{"compound": "gamma2-Mn5Al8", "space_group": "R3m", "method": "r2SCAN", "E_form [eV atom⁻¹]": -0.24, "experimental value": "formation enthalpy -40.8 kcal/mol (298 K)"}
{"compound": "PdPt9Sb2Se6", "space_group": "P1", "method": "r2SCAN", "E_form [eV atom⁻¹]": -0.36}
{"compound": "Os11IrSi12", "space_group": "P4/mmm", "method": "r2SCAN", "net magnetization [μB per atom]": 0.00}
{"compound": "trigonal Ge(SeO4)2", "space_group": "P-3", "method": "r²SCAN+D4", "E_form [eV atom⁻¹]": -0.86}
{"compound": "tetragonal MgGaCrO4", "space_group": "P4122", "method": "r²SCAN+U", "D_calc [g cm⁻³]": 4.93, "formation energy with respect to competing phases [meV/atom]": -10}
{"compound": "hexagonal LiIn3Ta2O6", "space_group": "P63/mcm", "method": "r²SCAN+rVV10", "energy width ΔE of the transparent range above the lowest plasmon resonance [eV]": 0.94, "hyperbolic window width ΔE [eV]": 2.81, "chroma C*": 1, "CIE L*": 85, "a*": -1, "CIELAB b*": 0.0}
{"compound": "cubic RaAu", "space_group": "Pm-3m", "method": "r²SCAN with the coupling to phonons", "Sommerfeld constant γ from r2SCAN [mJ/(mol K²)]": 6.57}
{"compound": "orthorhombic CuBSe2", "space_group": "Pna21", "method": "r2SCAN", "net magnetization [μB per atom]": 0.00}
{"compound": "tetragonal Li4Au2InSn", "space_group": "P-4m2", "method": "r2SCAN", "E_form [eV atom⁻¹]": -0.54}
{"compound": "rhombohedral SnGeSe3", "space_group": "R3", "method": "HSE06+D3", "E_form [eV atom⁻¹]": -0.35}
{"compound": "orthorhombic K2ReN3", "space_group": "Cmcm", "method": "r2SCAN", "E_form [eV atom⁻¹]": -0.44}
{"compound": "rhombohedral BiMgCdAlTe2", "space_group": "R3m", "method": "r²SCAN+rVV10", "remark": "with spin-orbit coupling", "formation energy with respect to competing phases [meV/atom]": 61}
{"compound": "tetragonal CaN4", "space_group": "P4/mbm", "method": "r2SCAN", "B0 [GPa]": 55}
{"compound": "tetragonal ScTi4N5", "space_group": "I4/m", "system": "spin-orbit: if heavy", "method": "r2SCAN", "r2SCAN logarithmically averaged phonon energy ħω_log, with the spin-orbit coupling correction if any [meV]": 34.3, "defect-free London length λL calculated with r2SCAN, including the spin-orbit correction if any [nm]": 41, "ξ0 (clean limit, r2SCAN + any SOC correction) [nm]": 49, "superconducting gap variation across the Fermi surface (r2SCAN, SOC-corrected where applicable) [%]": 39, "product λ⟨ω²⟩ of EPC constant and mean square phonon frequency in r2SCAN, with any SOC correction [meV²]": 1260}
{"compound": "CuBe2BS4", "space_group": "I-42m", "method": "HSE06", "net magnetization [μB per atom]": 0.00}
{"compound": "rhombohedral CdAlSbSe", "space_group": "R3m", "system": "temperature: 600, bands: hse06, carriers: holes, doping: 19", "method": "strained cells' stresses (r²SCAN+rVV10)", "longitudinal elastic stiffness given to AMSET [GPa]": 86}
{"compound": "LiMgGa10O16", "space_group": "C2221", "system": "compare: mixture", "method": "PBEsol against the same mixture relaxed again", "formation energy with respect to competing phases (PBEsol) [meV/atom]": 27}
{"compound": "Sn4Sb3", "space_group": "R-3m", "method": "rev-vdW-DF2", "E_form [eV atom⁻¹]": -0.03}
{"compound": "hexagonal InTe", "space_group": "P63/mmc", "system": "(10-10) facet", "method": "r²SCAN+rVV10", "vacuum work function [eV]": 4.66}
{"compound": "triclinic CsScHf7O16", "space_group": "P1", "system": "(100) facet", "method": "r2SCAN", "remark": "may be polar", "surface energy [J/m²]": 0.99}
{"compound": "trigonal Bi8Sb", "space_group": "P-3m1", "method": "r²SCAN+rVV10", "calculated VBM–CBM gap [eV]": 0.00}
{"compound": "triclinic RuAs4", "space_group": "P-1", "method": "HSE06", "calculated VBM–CBM gap [eV]": 1.17}
{"compound": "rhombohedral Li5Nb5Rh5Tl2In3", "space_group": "R3m", "method": "r²SCAN+rVV10", "E_form [eV atom⁻¹]": -0.35}
{"compound": "rhombohedral Zr3B4Se", "space_group": "R-3m", "method": "r2SCAN", "D_calc [g cm⁻³]": 6.56, "cohesive energy (E_coh) [eV atom⁻¹]": 6.61, "density of states at the Fermi level [per eV per atom]": 0.204}
{"compound": "trigonal In2Ti9N8", "space_group": "P-3m1", "method": "r2SCAN", "E_form [eV atom⁻¹]": -1.67}
{"compound": "tetragonal Ru4ZnSi3", "space_group": "P4/nbm", "method": "r2SCAN", "net magnetization [μB per atom]": 0.00}
{"compound": "Ga3O4", "space_group": "C2/m", "method": "r2SCAN", "shear modulus μ [GPa]": 52, "elastic modulus [GPa]": 134}
{"compound": "hexagonal Zr2V3Al", "space_group": "P63/mmc", "method": "r2SCAN", "net magnetization [μB per atom]": 0.15}
{"compound": "tetragonal ZnSiAs2", "space_group": "P-4m2", "method": "a fit to the RPA's screening (on r²SCAN's bands)", "range-separation parameter [Å⁻¹]": 1.24}
{"compound": "orthorhombic BeTiN2", "space_group": "Pna21", "method": "r2SCAN", "volume [Å³/atom]": 9.7}
{"compound": "cubic KLuMg6S8", "space_group": "Fm-3m", "method": "r2SCAN", "max. principal κL (300 K, BTE, r2SCAN) [W/(m·K)]": 2.01}
{"compound": "tetragonal MgGaAlSiN4", "space_group": "I-4", "method": "r²SCAN+rVV10", "volume [Å³/atom]": 10.7}